1. Ga3NAs2 (C2221), In replacing Ga (In_Ga) (next to 2 N), 1 out of 12: PET-OMat-S (machine-learned potential) substitution energy 0.44 eV
2. IrCuAl2 (Cmme), Zn replacing Al (Zn_Al) (14-fold site), 1 out of 24: SOGGA11 (remark: doubtful: it includes the strain energy of another functional's geometry) substitution energy 0.61 eV
3. Sc3Rh2In3 (P-62m), Ru replacing Rh (Ru_Rh), 1 out of 6: r2SCAN+SOC substitution energy 1.10 eV
4. La2Ni3PtGe4 (C222), Al replacing Ge (Al_Ge) (site 1 of 3), 1 out of 12: GGA-PBEsol substitution energy 0.20 eV
5. Ba2ScAsO6 (Fm-3m), Ge replacing As (Ge_As), 1 out of 4: SCAN+rVV10 (remark: doubtful: it includes the strain energy of another functional's geometry) substitution energy 0.42 eV
6. ordered InSe0.75S0.25, Cl replacing Se (Cl_Se) (site 3 of 3) in a sheet, 1 out of 12: vdW-DF3-opt2 (remark: doubtful: it includes the strain energy of another functional's geometry) substitution energy 0.15 eV
7. VCrB2 (Amm2), Ti substituting for V, 1 in 7: rev-vdW-DF2 (remark: doubtful: it includes the strain energy of another functional's geometry) substitution energy -0.24 eV
8. molybdenum monophosphide (MoP) (P3m1), Ta replacing Mo (Ta_Mo), 1 out of 18: HSE substitution energy -0.38 eV
9. CdHg4Zn3Te8 (Cm), Ga substituting for Hg (site 1 of 4), 1 in 12: SevenNet-0 (machine-learned potential) substitution energy -0.42 eV
10. MgSn2 (R32), In replacing Mg (In_Mg), 1 out of 8: MACE-MPA-0 (machine-learned potential) substitution energy 0.21 eV
11. M'-LuTaO4 (P2/c), Na substituting for Lu, 1 in 4: r²SCAN substitution energy 9.78 eV
12. VNi2Si3 (P-4m2), Nb replacing vanadium (Nb_V), 1 out of 4: HSE substitution energy -0.03 eV